Simulation summary

At the HSE06 level, an In vacancy near the interface of Al2O3 on In0.5Ga0.5As(110) (2.6 Å into the In0.5Ga0.5As from interface 2, the lower (110) face of In0.5Ga0.5As against Al2O3, at a site bonded to 4 As) (remark: one site in one model; the defect moves or rebonds away from this site; includes a wider rearrangement of the stack; not converged with the cell's size; an unsure charge correction; this method missed its lab check) shows a U_eff (q = 0) of -2.22 eV.

According to HSE06-D3(BJ)//r²SCAN+rVV10, the etch step (*Si)SiBr3 + Br2(g) → *SiBr + SiBr4(g) (Br2 breaking the last Si-Si back bond; once the site has reacted with 2 HBr) on silicon (100) surface in the 2×1 reconstruction with one hydrogen atom at each end of every dimer (1.18 nm² surface cell) (remark: not checked against measurements) has an energy change on adsorption of the intact reactant (negative if bound) of -0.40 eV.

According to transition-state theory on rev-vdW-DF2//r²SCAN+rVV10, the etch step (*Ge)2(*GeH)Si(OH) + H2O(g) + H2O(g) → (*Ge)2Si(OH)2 + *GeH2 + H2O(g) (H2O breaking the Si-Ge dimer bond, with a second H2O as the proton's relay) on Si0.5Ge0.5(100), with OH on each dimer's Si and H on its Ge, on alternate sides of the row (at the Si that starts bonded to O at 1.66, Ge at 2.39, Ge at 2.39 and Ge at 2.46 Å, whose 2.46 Å bond breaks, 1.22 nm² cell) (remark: r2SCAN+rVV10 missed its lab check on barriers; a higher saddle may lie on the way; one random arrangement of the alloy) has a log10 of the rate constant in s⁻¹ for reaction from the adsorbed state at 25 °C of -5.3, a log10 of the rate constant in s⁻¹ for reaction from the adsorbed state at 250 °C of 1.5 and a log10 of the rate constant in s⁻¹ for reaction from the adsorbed state at 600 °C of 5.1.

At the HSE06+D3(BJ) level, a molybdenum vacancy close to the a-SiO2/ML-MoS2 interface (monolayer MoS2 side of interface 1, 3.1 Å in, site with 6 S neighbours) (remark: one site in one model; a broken-symmetry spin state; this method missed its lab check) shows a Fermi level at the +1/0 charge-state crossover, relative to the monolayer MoS2 VBM of 0.08 eV, a (+1/0) thermodynamic charge transition level referenced to the conduction-band minimum of monolayer MoS2, positive downward of 2.04 eV, a +1/0 CTL referenced to the VBM of amorphous SiO2 of 2.78 eV and an EC − Et (+1/0, a-SiO2) of 4.69 eV.

According to HSE06 on r²SCAN geometries, an In atom (bonded to 6 O; to 5 O without the defect; 3.92 Å from the defect) at an O vacancy with one H 2.3 Å away (charge -1; as H on metal; the missing O was bonded to 1 In, 2 Ga and 1 Zn; the metals nearest to the vacant site are Ga at 1.6 Å, In at 1.7 Å, Ga at 2.5 Å, Zn at 2.6 Å and In at 3.7 Å) in amorphous InGaZnO_x (In/Ga/Zn molar ratio 1/2/1) (remark: such values missed their lab check, which had only other elements; a learned potential made the glass; metals trap two of the electrons, and in HSE06 such forms are almost never as stable as charge +1) has a C_Q(¹¹⁵In) of 316 MHz.

At the ωB97M-V/SMD//B3LYP-D4 level, TS1 for Si–N bond cleavage in Si(NH2)3–NH2 (silicon nitride cluster model) by OH⁻ in water (no further explicit waters, etchant at 1 mol/L, associative path; at this point: Si-O forms) shows a Wiberg bond index of the Si–N bond to the leaving group of 0.76, a central Si atomic charge (IAO) of 1.71 e, a leaving-nitrogen IAO charge of -1.06 e and a Wiberg bond index of the forming Si–O bond of 0.18.

At the r²SCAN-D4/SMD//B3LYP-D4 level, the aqueous-phase reaction of OH⁻ with SiH(SiH3)2-SiH3 (Si cluster model) that breaks the Si-Si bond (1 extra explicit H2O, etchant concentration 1 mol/L, stepwise via adduct) (remark: this method missed its lab check; with so few waters the separated reactants lie too high, so the etchant seems too reactive) shows a relative Gibbs energy of the pre-reactive complex (25 °C, separated reactants as zero) of 26.4 kJ/mol, a Gibbs energy of activation Δ‡G for TS1 measured from the isolated reactants (formation of the Si-O bond, 25 °C) of 33.8 kJ/mol, a relative free energy ΔG of the adduct IM1 at 25 °C (separated reactants taken as zero) of 9.9 kJ/mol, a ΔG‡ of TS2 (Si–Si scission, 25 °C) measured from the separated reactants of 23.1 kJ/mol, a Gibbs free energy of the second intermediate (bond cleaved, new group on the central atom) relative to the separated reactants at 25 °C of 17.4 kJ/mol and a G_rel of the 3rd TS (H transfer, T = 25 °C, zero at separated reactants) of 10.9 kJ/mol.

At the PBEsol ΔSCF on r²SCAN+rVV10 geometries level, a Cl atom (bonded to Ti of the surface) of reacted SiH3Cl (split into SiH3 (on N and Ti) and Cl (on Ti)) on clean (100) surface of TiN (adsorbed at a surface density of 0.86 × 10¹⁴ per cm²) (remark: its lab check passed, but had no case like this; other products may be lower) shows a Cl 2p3/2 BE (vs. EF, one-point calibration to experiment) of 198.69 eV.

According to HSE06 on r²SCAN geometries, an In atom (bonded to 5 O and 1 H; to 6 O without the defect; 2.00 Å from the defect) at an O vacancy holding one H (charge +1; as H on metal; the missing O was bonded to 2 In and 1 Zn; nearest metals Zn at 2.0 Å, In at 2.1 Å, In at 2.5 Å, Zn at 2.8 Å and Zn at 3.2 Å) in In-Zn-O in the amorphous phase (In:Zn at. ratio 1:5) (remark: such values missed their lab check, which had only other elements; a learned potential made the glass) has a C_Q(¹¹⁵In) of -161 MHz.

At the HISS level, near-interfacial Zn_i defect in an a-HfO2/a-In3GaZn2O8 stack (2.9 Å into the amorphous HfO2 from interface 2, bonded to 5 O at charge +2) (remark: one site in one model; shallow levels aren't counted) shows a thermodynamically stable charge state for all Fermi levels in the gap of amorphous In3GaZn2O8 of 2 e.

At the TASK on r²SCAN+rVV10 geometries level, a zero-bias junction of FE Hf0.5Zr0.5O2(001) (Pca2_1) with N-terminated TiN(111) on both sides (8 cation planes thick, ordered alloy, rock-salt TiN strained to fit the film, abrupt single-domain model, polarization counted from cubic fluorite, with 1/2 O added and 1/2 H added for each outermost cation at its top interface, polarized away from the top interface) (remark: the same calculation in HSE06 missed its lab check; an electrode reconstructed) shows an electron Schottky barrier height with polarization pointing away from the interface of 3.77 eV, an electron barrier Φe at the interface with positive bound polarization charge of 4.93 eV, a φBp at the interface where P points from the electrode into the film of 1.62 eV and an EF − EV at the interface that the polarisation points towards of 0.46 eV.

According to r²SCAN+rVV10, the reaction N(g) → N(surface) on N adsorbed on clean Ir(100), coverage 10.2 nm⁻² (1.18 nm² surface cell) (remark: this method missed its lab check; a rebuilt layer, which a real surface needn't reach) has a mean energy of reaction for building up this coverage from zero of -4.77 eV.

According to PBEsol, w-ZnO:Be with Be at 25% of cation sites ((0001) epitaxial film, biaxial strain of -3%, alloy modelled by one Zn36Be12O48 SQS, spatially uniform P reversal passing through hexagonal BN-like layers) (remark: the same calculation in r2SCAN+rVV10 missed its lab check; real films switch at far lower fields) has an ideal coercive field from the steepest point of the switching energy profile, forward of 43.6 MV/cm and an ideal coercive field from the steepest point of the switching energy profile, backward of 46.4 MV/cm.

According to rev-vdW-DF2//r²SCAN+rVV10, the reaction Zr* + 4 F* + Ga(NMe2)3(g) → Zr vacancy + ZrF3(NMe2)(g) + GaF(NMe2)2(g) at a top Zr atom (originally bonded to 6 F) on a-ZrF4 (1.39 nm² surface cell) (remark: r2SCAN+rVV10 missed its lab check on which materials etch; one site of one small amorphous model) has a net reaction energy per atom removed of 2.78 eV.

According to optB88-vdW on rev-vdW-DF2 geometries, an ordered monolayer of the carboxylic acid C13H23F3O2 (R-COOH → RCOO* + ½ H2, R = 12,12,12-trifluorododecyl) on (111) face of bare silver (3.47 molecules/nm², 1 per cell) (remark: not checked against measurements; noisy by about 0.05 eV) has a bare-surface work function Φ0 of 4.82 eV.

At the RPBE//r²SCAN+rVV10 level, the reaction SiH2Cl2 → SiH2Cl* + Cl* (dissociative adsorption) on clean (110) surface of Ta (1.23 nm² surface cell) (remark: not checked against measurements; other bonds change too) shows a reaction energy relative to the separated reactants of -4.43 eV.